Computed values

Task: estimate the HSE06 result for an O atom (bonded to 2 Si at 1.63 to 1.64 Å with an angle of 125°; 2.5 Å from the defect's centre; 1.1 Å into the amorphous SiO2 from the interface) at interstitial H (charge +1; 1.4 Å into the Si from the interface) in a stack of SiO2 on Si(110) (remark: one small model of the interface).
Answer: IAO partial charge on O in the ground state -0.89 e

Q: What does HSE06 give for an O atom (bonded to 3 Al at 1.83 to 1.90 Å; 2.5 Å from the defect's centre; 1.3 Å into the amorphous Al2O3 from the interface at the N face (000-1) of Al0.25Ga0.75N) at an O vacancy (charge 0; 3.2 Å into the amorphous Al2O3 from the interface at the N face (000-1) of Al0.25Ga0.75N) in a stack of Al₀.₂₅Ga₀.₇₅N(0001)–Al₂O₃ interface structure (remark: one small model of the interface; the glass has partly ordered)?
A: The IAO partial charge on O in the ground state is -0.88 e.

Task: estimate the HSE06 result for an O atom (bonded to 3 Hf at 1.98 to 2.10 Å; 1.7 Å into the amorphous HfO2 from the SiO2/HfO2 interface nearest the channel's lower face) in a stack of HfO2/SiO2 on Si(001) (model 2) (remark: one small model of the interface).
Answer: IAO partial charge on O in the ground state -0.75 e

Q: What does HSE06 give for an O atom (bonded to 4 Al at 1.81 to 2.11 Å; 3.9 Å into the amorphous Al2O3 from the interface) in a stack of all-amorphous HfO₂-on-Al₂O₃ stack (remark: one small model of the interface)?
A: The IAO partial charge on O in the ground state is -0.86 e.